Calculated properties

I3O9V [P6_3] / r2SCAN meta-GGA / magnetic moment: 0.2 μB per atom
AlMoCo6 [P-6m2], +0.8% biaxial strain in the (11-20) plane / DFT (PBE) / magnetic moment: 0.6 μB per atom